Within DD-r²SCAN, Si on Hf's site next to Si on Hf's site in monoclinic HfO2 in P21/c (net spin 0 μB at charge 0 and 1 μB at charge -1) (remark: one charge is never the lowest (negative U); one vibration describes it poorly; such values missed their lab check) is found to have a S_HR in charge state 0, from the geometry of charge state -1 of 52, a ħΩ (charge 0, 0/-1 configuration coordinate) of 47 meV and a ħΩ (charge -1, 0/-1 configuration coordinate) of 32 meV.
A complex of substitutional aluminum on the silicon site and substitutional oxygen on the nitrogen site in β-silicon nitride (N site, CN = 3 (Si), d_avg = 1.73 Å, M = 0 μB (q = 0), 1 μB (q = -1)) was studied in HSE06 (remark: one charge is never the lowest (negative U); one vibration describes it poorly; such values missed their lab check), where its S_HR in charge state 0, from the geometry of charge state -1 equals 50, its ħΩ (charge 0, 0/-1 configuration coordinate) equals 67 meV, its ħΩ (charge -1, 0/-1 configuration coordinate) equals 38 meV and its emission FWHM at 0 K for hole capture in charge state -1 equals 0.57 eV.
S on O's site next to interstitial H in alpha-quartz SiO2 in P3221 (net spin 0 μB at charge +1 and 1 μB at charge 0, in a metastable form at charge 0) was studied in HSE06 (remark: one charge is never the lowest (negative U); one vibration describes it poorly; from an extrapolated curve; such values missed their lab check), where its S_HR in charge state 0, from the geometry of charge state +1 equals 43.
Within HSE06, substitutional nitrogen on the oxygen site in rutile tin dioxide in No. 136 (N↑ − N↓ equivalent to 1 μB at q = +4 and 2 μB at q = +3, higher-lying local minimum at q = +4) (remark: it has rearranged away from the named sites; the same atoms are lower as another defect; one charge is never the lowest (negative U); an unsure charge correction; one vibration describes it poorly; from an extrapolated curve; such values missed their lab check) is found to have a S_HR in charge state +4, from the geometry of charge state +3 of 35 and a S_HR in charge state +3, from the geometry of charge state +4 of 120.
A complex of substitutional zinc on the gallium site and the arsenic vacancy in gallium arsenide (N↑ − N↓ equivalent to 0 μB at q = 0 and 1 μB at q = -1, higher-lying local minimum at q = 0) was studied in HSE06 (remark: one charge is never the lowest (negative U); one vibration describes it poorly; such values missed their lab check), where its S_HR in charge state 0, from the geometry of charge state -1 equals 33, its ħΩ (charge 0, 0/-1 configuration coordinate) equals 11 meV, its S_HR in charge state -1, from the geometry of charge state 0 equals 40, its ħΩ (charge -1, 0/-1 configuration coordinate) equals 12 meV and its emission FWHM at 0 K for hole capture in charge state -1 equals 0.13 eV.
Substitutional nitrogen on the oxygen site in zirconium silicate in No. 141 (total magnetic moment 1 μB for q = +4 and 2 μB for q = +3) was studied in HSE06 (remark: it has rearranged away from the named sites; the same atoms are lower as another defect; one charge is never the lowest (negative U); one vibration describes it poorly; from an extrapolated curve; such values missed their lab check), where its S_HR in charge state +4, from the geometry of charge state +3 equals 62.
A complex of substitutional tin on the indium site and interstitial oxygen in IGZO in No. 10 (ordered cation arrangement, at the In site with 6 O nearest neighbours, mean distance 2.19 Å, net magnetization 1 μB in charge state 0 and 0 μB in charge state -1) was studied in DD-r²SCAN (remark: one charge is never the lowest (negative U); it has rearranged away from the named sites; the pair isn't bound at some charges; one vibration describes it poorly; such values missed their lab check), where its S_HR in charge state 0, from the geometry of charge state -1 equals 39, its ħΩ (charge 0, 0/-1 configuration coordinate) equals 22 meV, its S_HR in charge state -1, from the geometry of charge state 0 equals 54 and its ħΩ (charge -1, 0/-1 configuration coordinate) equals 37 meV.
Within HISS, the oxygen vacancy in hexagonal germanium dioxide (total magnetic moment 0 μB for q = +2 and 1 μB for q = +1) (remark: one charge is never the lowest (negative U); one vibration describes it poorly; an unsure charge correction; such values missed their lab check) is found to have a S_HR in charge state +2, from the geometry of charge state +1 of 92, a ħΩ (charge +2, +2/+1 configuration coordinate) of 23 meV, a ħΩ (charge +1, +2/+1 configuration coordinate) of 24 meV and an emission FWHM at 0 K for hole capture in charge state +1 of 0.51 eV.
Within DD-r²SCAN, substitutional tellurium on the oxygen site in zinc oxide (total magnetic moment 0 μB for q = +2 and 1 μB for q = +1) (remark: a lower electronic state was found; one vibration describes it poorly; such values missed their lab check) is found to have a S_HR in charge state +2, from the geometry of charge state +1 of 37, a ħΩ (charge +2, +2/+1 configuration coordinate) of 36 meV, a S_HR in charge state +1, from the geometry of charge state +2 of 64 and a ħΩ (charge +1, +2/+1 configuration coordinate) of 30 meV.
Within HISS, the fluorine interstitial in bixbyite indium oxide (total magnetic moment 1 μB for q = 0 and 0 μB for q = -1) (remark: one vibration describes it poorly; from an extrapolated curve; such values missed their lab check) is found to have a S_HR in charge state 0, from the geometry of charge state -1 of 64.
Substitutional nitrogen on the oxygen site in θ-alumina (O site, CN = 3 (Al), d_avg = 1.83 Å, M = 0 μB (q = +3), 1 μB (q = +2)) was studied in r2SCAN (remark: it has rearranged away from the named sites; the same atoms are lower as another defect; one vibration describes it poorly; one charge would lose its carrier to a band; from an extrapolated curve; such values missed their lab check), where its S_HR in charge state +3, from the geometry of charge state +2 equals 22.
Substitutional phosphorus on the silicon site in disilicon dinitride oxide in No. 36 (total magnetic moment 0 μB for q = -1 and 1 μB for q = -2) was studied in HISS (remark: it has rearranged away from the named sites; one charge is never the lowest (negative U); one vibration describes it poorly; such values missed their lab check), where its S_HR in charge state -1, from the geometry of charge state -2 equals 43, its ħΩ (charge -1, -1/-2 configuration coordinate) equals 60 meV, its ħΩ (charge -2, -1/-2 configuration coordinate) equals 27 meV and its emission FWHM at 0 K for hole capture in charge state -2 equals 0.58 eV.